First-principles data

r²SCAN ΔSCF on r²SCAN+rVV10 geometries gives a surface Ga atom (bonded to 5 O, and to Br of the adsorbate; 1.7 Å below the adsorbate-free surface's top heavy atom) beside reacted HBr (split into Br (on Ga) and H (on O)) on hydroxylated (010) surface of β-Ga₂O₃ with OH densities of 5.8 nm⁻² (terminal) and 5.8 nm⁻² (bridging) (adsorbed at an areal density of 0.73/nm²) (remark: its lab check passed, but had no case like this; other products may be lower) a Ga 2p3/2 CLS relative to the substrate component of 0.01 eV, a Ga 2p3/2 core-level shift excluding final-state screening, relative to the same line of the substrate of -0.04 eV and a screening component of the substrate-referenced gallium 2p3/2 binding-energy shift of 0.05 eV.